[DFT-PBEsol] orthorhombic Ca1 Cu1 Mg5 Zn1 in #44 (remark: doubtful: the cell and its end members may not have kept one structure): ΔE_mix vs. Immm CaMg₅Cu₂ and Immm CaMg₅Zn₂ = 3.303 meV/atom